At the HSE06 level, the (110) surface of TiPt2Cu (P4/mmm) (11.4 Å film) shows a vacuum work function of 4.76 eV.
At the HSE06 level, the Po1 Y1(0 0 1) surface (Fm-3m) (15.6 Å film) shows a vacuum work function of 3.26 eV.
At the r2SCAN+SOC level, the C4 Hf2 Nb1 Ti1(11-20) surface (R3m) (8.0 Å film) shows a vacuum work function of 3.65 eV.
At the r2SCAN level, a (110) surface slab of Cu4 Ru1 Y5 (about 7 Å thick) shows a vacuum work function of 3.38 eV.